First-principles data

At the PBEsol on HSE06 geometries level, Zn on Ga's site next to a vacancy of N in wurtzite GaN (P63mc) (charge +1, spin 1/2, about Cs symmetry, nucleus: Ga with 4 N at 1.93 to 1.99 Å, 6.24 Å from the atom with the most spin) (remark: this charge is never the stable one; rough, as it's sensitive to the k-mesh; the isotropic part lacks core polarization) shows an isotropic hf interaction constant a of ⁶⁹Ga of 32.7 MHz and an axial hyperfine coupling constant b of ⁶⁹Ga (with A∥ = a + 2b) of 1.21 MHz.